Simulation summary

the gas-phase ion-pair formation e⁻ + AsH2(NEt2) → AsH2⁻ + NEt2⁺ (rearranged) + e⁻ was studied in PBE0-D3(BJ)//ωB97X-D3(BJ) (remark: not checked against measurements), where its thermochemical threshold energy at 0 K equals 6.11 eV.